First-principles data

Ga2S2Te (I41md, #109) (biaxially strained by +2.4% in the (001) plane) was studied in r2SCAN+D3(BJ), where its calculated E_gap equals 2.46 eV.